{"compound": "PtV2Te6", "system": "neutral Te vacancy (next to 1 Pt and 2 V) in a sheet, 27-atom cell", "method": "r²SCAN", "density of electronic states g(E) within roughly 0.4 eV on either side of the Fermi level [states/eV per atom]": 0.404, "spin polarization near EF [%]": 51.42, "largest on-site spin moment [Bohr magnetons]": 1.914}
{"compound": "V₂In", "space_group": "I4/mmm, no. 139", "method": "GGA-PBEsol", "volume [Å³ per atom]": 16}
{"compound": "HfNb₂Sn (100)", "space_group": "P2₁/m, no. 11", "system": "8.5 Å thin film", "method": "HSE12", "work function Φ [eV]": 3.8}
{"compound": "stannite Cu₂CdSiTe₄", "system": "platinum substituting for cadmium, 1/4 substitution", "method": "HSE", "remark": "doubtful: it includes the strain energy of another functional's geometry", "substitutional energy [eV]": 1.6}
{"compound": "MgZr₅Zn₄ (101)", "space_group": "P4/mmm, no. 123", "system": "13.0 Å thin film", "method": "r2SCAN+SOC", "density of electronic states g(E) within roughly 0.2 eV on either side of the Fermi level [states/eV per atom]": 0.759}
{"compound": "andalusite (Al₂SiO₅)", "system": "nickel substituting for aluminum (6-fold site), 1/8 substitution", "method": "AM05", "remark": "doubtful: it includes the strain energy of another functional's geometry", "substitutional energy [eV]": 6.2}
{"compound": "AgS₂", "space_group": "Pa3̄, no. 205", "method": "r²SCAN", "volume [Å³ per atom]": 20}
{"compound": "Cu₂Cr₃SbS₈", "space_group": "R3̄m, no. 166", "system": "zinc substituting for copper, 1/4 substitution", "method": "DFT-LDA", "density of electronic states g(E) within roughly 0.4 eV on either side of the Fermi level [states/eV per atom]": 0.354, "spin polarization near EF [%]": 57.47, "total spin magnetic moment of the cell [Bohr magnetons]": 16, "largest on-site spin moment [Bohr magnetons]": 2.628}
{"compound": "Zr₂Se (112̄0)", "space_group": "P6₃/mmc, no. 194", "system": "3.5 Å thin film", "method": "GGA-PBEsol", "computed band gap [eV]": 0.0}
{"compound": "PtAl₃ (100)", "space_group": "Pnma, no. 62", "system": "6.8 Å thin film", "method": "HSE12s", "remark": "doubtful: it includes the strain energy of another functional's geometry", "surface energy [J/m^2]": 1.4}
{"compound": "CdZn3Se4", "space_group": "Cm", "method": "r²SCAN", "unit-cell edge length a [Å]": 15.16, "lattice constant b [Å]": 4.072, "lattice constant c [Å]": 7.083}
{"compound": "diplatinum silicide (Pt₂Si)", "space_group": "P31m, no. 157", "system": "iron substituting for platinum (11-fold site), 1/18 substitution", "method": "r²SCAN", "substitutional energy [eV]": 0.6}
{"compound": "Hf₂ZrTiO₈", "space_group": "Pm, no. 6", "system": "nitrogen substituting for oxygen (site 7 of 8), 12.5% N substitution", "method": "GGA-PBEsol", "computed largest eigenvalue gap in the neighborhood of the Fermi level [eV]": 1.746, "computed occupied-unoccupied gap [eV]": 0.000}
{"compound": "BaIrRhB2", "space_group": "I-4m2", "system": "(100) surface, 5.8 Å film", "method": "MS-B86bl", "remark": "doubtful: it includes the strain energy of another functional's geometry", "surface energy [J/m^2]": 1.6}
{"compound": "TaMo (010)", "space_group": "C2/m, no. 12", "system": "6.8 Å thin film", "method": "GGA-PBEsol", "computed band gap [eV]": 0.0}
{"compound": "zirconium(IV) molybdate (ZrMo₂O₈)", "space_group": "C2/m, no. 12", "method": "r2SCAN+D3(BJ)", "computed band gap [eV]": 3.3}
{"compound": "scandium sesquitelluride (Sc₂Te₃)", "space_group": "P2₁/m, no. 11", "method": "DFT-LDA", "remark": "doubtful: it includes the strain energy of another functional's geometry", "E_f [eV/atom]": -1.2}
{"compound": "V2Sn", "space_group": "I4/mmm", "system": "(110) surface, 4.6 Å film", "method": "HSE", "computed band gap [eV]": 0.0}
{"compound": "SrIrZn₂", "space_group": "R3̄m, no. 166", "method": "MS-B86bl", "density of electronic states g(E) within roughly 0.2 eV on either side of the Fermi level [states/eV per atom]": 0.566, "average electron speed at the Fermi level [10⁵ m/s]": 4.261}
{"compound": "Ag₂HgGeS₃Te (010)", "space_group": "Cm, no. 8", "system": "12.0 Å thin film", "method": "mBEEF", "computed minimum vertical band gap [eV]": 1.228}
{"compound": "NpOs₂Si₂ (100)", "space_group": "I4/mmm, no. 139", "system": "4.1 Å thin film", "method": "GGA-PBEsol", "surface energy [J/m^2]": 2.4}
{"compound": "Ca₂PtO₄", "space_group": "Cmmm, no. 65", "system": "nitrogen substituting for oxygen (4-fold site), 1/16 substitution", "method": "SOGGA", "total spin magnetic moment of the cell [Bohr magnetons]": 1, "largest on-site spin moment [Bohr magnetons]": 0.376}
{"compound": "TlGeI₃", "space_group": "Pnma, no. 62", "system": "neutral germanium vacancy, 40-site supercell, all Δμ = 0 relative to the elemental phases", "method": "HSE", "remark": "doubtful: it includes the strain energy of another functional's geometry", "defect formation energy [eV]": 1.8}
{"compound": "Y3ScIn4", "system": "(110) film, about 10 Å thick, with Ga for the outermost In", "method": "GGA-PBEsol", "density of electronic states g(E) within roughly 0.2 eV on either side of the Fermi level [states/eV per atom]": 0.786}
{"compound": "RuCoCu2Al6", "space_group": "P3m1", "method": "WC", "density of electronic states g(E) within roughly 0.2 eV on either side of the Fermi level [states/eV per atom]": 0.345}
{"compound": "La₄RuSn", "space_group": "C2/c, no. 15", "method": "r²SCAN", "remark": "doubtful: the cell's symmetry or starting geometry may have kept it from a lower structure", "density of electronic states g(E) within roughly 0.4 eV on either side of the Fermi level [states/eV per atom]": 0.909}
{"compound": "Pt₆Ge₃Si (010)", "space_group": "Amm2, no. 38", "system": "5.2 Å thin film", "method": "PET-OMat-S (machine-learned potential)", "surface energy [J/m^2]": 1.0}
{"compound": "Hf₇TaC₆N₂", "space_group": "Cm, no. 8", "system": "neutral hafnium vacancy (site 7 of 7), 48-site supercell, all Δμ = 0 relative to the elemental phases", "method": "r²SCAN", "defect formation energy [eV]": 7.1}
{"compound": "La₆NbO₁₂", "space_group": "R3̄, no. 148", "method": "r²SCAN", "unit-cell edge length a [Å]": 10.33, "lattice constant c [Å]": 9.920, "D_calc [g/cc]": 6.076, "mean nearest-neighbor separation [Å]": 2.224, "shortest interatomic distance [Å]": 2.023}
{"compound": "Cu2AlBS4", "space_group": "I-4", "system": "(100) surface, 7.6 Å film", "method": "HSE", "ionization potential [eV]": 6.2}
{"compound": "Cu2MnGaSe4", "space_group": "I-42m", "system": "Ge substituting for Ga, 1 in 4", "method": "mBEEF", "remark": "doubtful: it includes the strain energy of another functional's geometry", "substitutional energy [eV]": 0.7}
{"compound": "ScAuIn", "space_group": "P63/mmc", "system": "(10-10) surface, 8.3 Å film", "method": "r²SCAN", "mean nearest-neighbor separation [Å]": 2.747, "extent of the slab's atomic coordinates along the surface normal [Å]": 6.605, "shortest interatomic distance [Å]": 2.613}